Computed values

| crystal | space group | functional | remark | result | measured |
|---|---|---|---|---|---|
| Bi<sub>3</sub>Ag<sub>25</sub>O<sub>18</sub> | P-3, trigonal | DFT (r2SCAN) | - | slope of E<sub>g</sub> versus pressure -4.7 meV/GPa; calculated band gap volume deformation potential 0.40 eV; calculated slope of the minimum direct gap vs. ln(V/V<sub>0</sub>) 0.00 eV; bulk modulus B 84.0 GPa | - |
| CeI4O12 | P4_2/n, tetragonal | r2SCAN+rVV10 | - | slope of E<sub>g</sub> versus pressure 28.2 meV/GPa; calculated band gap volume deformation potential -0.94 eV; calculated slope of the minimum direct gap vs. ln(V/V<sub>0</sub>) -0.94 eV; bulk modulus B 33.3 GPa | - |
| HoCrO3 | Pnma | r2SCAN+U | 4f levels left out; 4f moments left out | slope of E<sub>g</sub> versus pressure 3.0 meV/GPa; calculated band gap volume deformation potential -0.65 eV; fractional change in magnetic moment per fractional change in volume 0.25; bulk modulus B 212 GPa | - |
| MoScF<sub>6</sub> | Fm-3m, cubic | r2SCAN+U | - | slope of E<sub>g</sub> versus pressure -12.1 meV/GPa; calculated band gap volume deformation potential 1.21 eV; calculated slope of the minimum direct gap vs. ln(V/V<sub>0</sub>) 0.92 eV; fractional change in magnetic moment per fractional change in volume 0.06; bulk modulus B 101 GPa | - |
| Sr3Cr2ZrO9 | C2 | r2SCAN+U | - | slope of E<sub>g</sub> versus pressure -0.6 meV/GPa; calculated band gap volume deformation potential 0.11 eV; calculated slope of the minimum direct gap vs. ln(V/V<sub>0</sub>) 0.06 eV; fractional change in magnetic moment per fractional change in volume 0.49; bulk modulus B 175 GPa | - |
| Ag<sub>2</sub>K<sub>2</sub>GeS<sub>4</sub> | Fddd, orthorhombic | DFT (r2SCAN) | - | slope of E<sub>g</sub> versus pressure 4.4 meV/GPa; calculated band gap volume deformation potential -0.11 eV; calculated slope of the minimum direct gap vs. ln(V/V<sub>0</sub>) -0.11 eV; bulk modulus B 24.4 GPa | - |
| La<sub>3</sub>O<sub>3</sub>Se | R-3, rhombohedral | DFT (r2SCAN) | - | slope of E<sub>g</sub> versus pressure 17.6 meV/GPa; calculated band gap volume deformation potential -1.48 eV; calculated slope of the minimum direct gap vs. ln(V/V<sub>0</sub>) -0.93 eV; bulk modulus B 83.7 GPa | - |
| Na<sub>2</sub>O<sub>2</sub>·8H<sub>2</sub>O | C2/c, monoclinic | r2SCAN+rVV10 | - | slope of E<sub>g</sub> versus pressure 196 meV/GPa; calculated band gap volume deformation potential -5.65 eV; calculated slope of the minimum direct gap vs. ln(V/V<sub>0</sub>) -5.70 eV; bulk modulus B 28.8 GPa | - |
| S<sub>2</sub>Cl<sub>2</sub> | Fdd2, orthorhombic | r2SCAN+rVV10 | - | slope of E<sub>g</sub> versus pressure -151 meV/GPa; calculated band gap volume deformation potential 1.49 eV; calculated slope of the minimum direct gap vs. ln(V/V<sub>0</sub>) 1.37 eV; bulk modulus B 9.8 GPa | - |
| C<sub>26</sub>H<sub>16</sub>N<sub>4</sub>O<sub>4</sub> | P-1, triclinic | r2SCAN+rVV10 | - | slope of E<sub>g</sub> versus pressure -79.4 meV/GPa; calculated band gap volume deformation potential 1.22 eV; calculated slope of the minimum direct gap vs. ln(V/V<sub>0</sub>) 1.04 eV; bulk modulus B 15.3 GPa | - |
| Zn<sub>3</sub>TeS<sub>2</sub> | Cc, monoclinic | DFT (r2SCAN) | - | slope of E<sub>g</sub> versus pressure 65.4 meV/GPa; calculated band gap volume deformation potential -4.33 eV; calculated slope of the minimum direct gap vs. ln(V/V<sub>0</sub>) -4.33 eV; bulk modulus B 66.2 GPa | - |
| marcasite FeS2 | Pnnm | DFT (r2SCAN) | - | slope of E<sub>g</sub> versus pressure 10.3 meV/GPa; calculated band gap volume deformation potential -1.59 eV; calculated slope of the minimum direct gap vs. ln(V/V<sub>0</sub>) -0.91 eV; bulk modulus B 155 GPa | bulk modulus = 146.5 GPa (marcasite, 298 K, DAC XRD compression); FeS2 (pyrite, Pa-3): pressure slope of the gap = -11.3 meV/GPa (linear decrease up to 28 GPa) |
| CrCaO<sub>4</sub> | I4<sub>1</sub>/amd, tetragonal | DFT (r2SCAN) | - | slope of E<sub>g</sub> versus pressure -7.8 meV/GPa; calculated band gap volume deformation potential 0.61 eV; calculated slope of the minimum direct gap vs. ln(V/V<sub>0</sub>) 0.61 eV; bulk modulus B 78.4 GPa | bulk modulus = 103.7 GPa |
| SnSr<sub>5</sub>Se<sub>6</sub> | C2/m, monoclinic | r2SCAN+rVV10 | - | slope of E<sub>g</sub> versus pressure -84.7 meV/GPa; calculated band gap volume deformation potential 4.06 eV; calculated slope of the minimum direct gap vs. ln(V/V<sub>0</sub>) 3.78 eV; bulk modulus B 47.9 GPa | - |
| cubic AlNdO<sub>3</sub> | - | DFT (r2SCAN) | 4f levels left out | slope of E<sub>g</sub> versus pressure 6.3 meV/GPa; calculated band gap volume deformation potential -1.38 eV; calculated slope of the minimum direct gap vs. ln(V/V<sub>0</sub>) -0.93 eV; bulk modulus B 219 GPa | - |
| C<sub>8</sub>H<sub>16</sub>CoO<sub>12</sub> | P-1, triclinic | r2SCAN+U+rVV10 | - | slope of E<sub>g</sub> versus pressure -106 meV/GPa; calculated band gap volume deformation potential 2.21 eV; calculated slope of the minimum direct gap vs. ln(V/V<sub>0</sub>) 1.97 eV; fractional change in magnetic moment per fractional change in volume 0.00; bulk modulus B 20.8 GPa | - |
| C2H8N2O7V2Zn2 | P21 | r2SCAN+U+rVV10 | - | slope of E<sub>g</sub> versus pressure -20.7 meV/GPa; calculated band gap volume deformation potential 0.94 eV; calculated slope of the minimum direct gap vs. ln(V/V<sub>0</sub>) 1.44 eV; bulk modulus B 45.3 GPa | - |
| VCaSi<sub>2</sub>O<sub>6</sub> | C2/c, monoclinic | r2SCAN+U | - | slope of E<sub>g</sub> versus pressure 11.0 meV/GPa; calculated band gap volume deformation potential -1.23 eV; calculated slope of the minimum direct gap vs. ln(V/V<sub>0</sub>) -1.26 eV; fractional change in magnetic moment per fractional change in volume 0.18; bulk modulus B 111 GPa | - |
| C<sub>7</sub>H<sub>11</sub>Cl<sub>4</sub>N<sub>2</sub>Sb | C2/c, monoclinic | r2SCAN+rVV10 | - | slope of E<sub>g</sub> versus pressure -110 meV/GPa; calculated band gap volume deformation potential 1.55 eV; calculated slope of the minimum direct gap vs. ln(V/V<sub>0</sub>) 1.52 eV; bulk modulus B 14.0 GPa | - |
| BiSr<sub>4</sub>NTe | Cmcm, orthorhombic | r2SCAN+rVV10 | - | slope of E<sub>g</sub> versus pressure -66.1 meV/GPa; calculated band gap volume deformation potential 2.77 eV; calculated slope of the minimum direct gap vs. ln(V/V<sub>0</sub>) 2.62 eV; bulk modulus B 41.8 GPa | - |
| C20H24CuN18O8 | P-1 | r2SCAN+rVV10 | - | slope of E<sub>g</sub> versus pressure 9.1 meV/GPa; calculated band gap volume deformation potential -0.17 eV; calculated slope of the minimum direct gap vs. ln(V/V<sub>0</sub>) -0.21 eV; bulk modulus B 18.5 GPa | - |
| ZnSnF4 | C2/c | DFT (r2SCAN) | - | slope of E<sub>g</sub> versus pressure -15.9 meV/GPa; calculated band gap volume deformation potential 0.34 eV; calculated slope of the minimum direct gap vs. ln(V/V<sub>0</sub>) 0.10 eV; bulk modulus B 21.3 GPa | - |
| Sb<sub>3</sub>AsS<sub>6</sub> | Pmc2<sub>1</sub>, orthorhombic | r2SCAN+rVV10 | - | slope of E<sub>g</sub> versus pressure -27.6 meV/GPa; calculated band gap volume deformation potential 0.66 eV; calculated slope of the minimum direct gap vs. ln(V/V<sub>0</sub>) 0.31 eV; bulk modulus B 24.0 GPa | - |
| AgC<sub>2</sub>O<sub>2</sub> | P2<sub>1</sub>/c, monoclinic | r2SCAN+rVV10 | - | slope of E<sub>g</sub> versus pressure -3.4 meV/GPa; calculated band gap volume deformation potential 0.14 eV; calculated slope of the minimum direct gap vs. ln(V/V<sub>0</sub>) -3.12 eV; bulk modulus B 41.5 GPa | - |